Simulation summary

Within PBEsol+SOC, HfTi2N3 (space group Immm) is found to have a plasma energy ħω_p of 7.1 eV, an rms Fermi velocity √⟨v_F²⟩ of 0.72 ×10⁶ m/s, an ω_log of 30 meV, a coupling-weighted RMS phonon energy of 39 meV, an EPC constant λ × second moment of the phonon energy ⟨ω²⟩ of 1000 meV² and a λ-weighted median phonon energy of 27 meV.
Sc3P2Te (space group P63/mmc) was studied in r²SCAN, where its plasma energy ħω_p equals 3.0 eV, its rms Fermi velocity √⟨v_F²⟩ equals 0.52 ×10⁶ m/s, its total density of states at EF (spin up + spin down) equals 0.27 per eV per atom, its EPC constant λ equals 0.13, its transport electron-phonon coupling constant equals 0.16 and its phonon energy at which the cumulative transport electron-phonon coupling reaches half its total equals 26 meV.